Simulation summary

When a Zn atom (neighbours O at 1.93, 1.94 and 1.97 Å; H at 1.63 Å; nearest metal Zn at 3.06 Å; 1.63 Å from the defect) at interstitial H (charge -1; as H on metal; nearest metals Zn at 1.6 Å, In at 1.9 Å, Ga at 3.4 Å, Zn at 3.5 Å and Zn at 3.5 Å) in amorphous In-Ga-Zn oxide (In:Ga:Zn = 2:1:2) is calculated with r2SCAN (remark: not checked against measurements; a learned potential made the glass; usually not the lowest form at this charge; without the cell's charged background, about 0.2 eV higher per unit of positive charge; with the core hole its sign may differ), the initial-state ΔBE(Zn 1s) vs. the Zn mean in the defect-free film is 0.63 eV and the initial-state chemical shift of the Zn 1s XPS binding energy from the same atom's defect-free value is 0.59 eV.